DFT results

Formula & System & Theory & Remark & Result \\
\hline
WO2Cl2 adsorbate on the (101) surface of α-cristobalite SiO2 with a single silanol coverage of 4.9 per nm² & intact molecule, surface coverage 0.61 nm^-2 & r²SCAN+rVV10 & - & q_ads (Bader, net) -0.01 e; vacuum level shift ΔE_vac due to adsorption 0.21 eV \\
Si(100)-(2×1), with one OH and one H on each dimer, and every OH on the same side of the row & Ta atom (bonded to 5 Cl, and to O of the surface) of intact adsorbed TaCl5, coverage 0.85 per nm² & r²SCAN on r²SCAN+rVV10 geometries & - & atoms-in-molecules (AIM) charge on Ta in the ground state 2.58 e \\
V_O near the interface of orthorhombic Hf0.5Zr0.5O2 with its (100) face on amorphous Al2O3 & 0.0 Å into the amorphous Al2O3 from interface 1, total charge 0, reaction: among the atoms of the O vacancy + H2, a step that breaks Al-H and Al-H and forms Zr-H and Hf-H & HISS + transition-state theory with a kT/h prefactor & one path at one site in one model; a more direct path may be much lower; a higher saddle may be missing; more than one step, with one saddle converged; not checked against measurements & lg(kf/s⁻¹), ZPE-corrected, at 125 °C -0.6; lg(kf/s⁻¹), ZPE-corrected, at 400 °C 5.1 \\
MeOH adsorbed on bare Rh(111) & coverage 1.01 per nm², intact & r²SCAN+rVV10 & this method missed its lab check & binding energy to the surface (negative if bound) -0.82 eV \\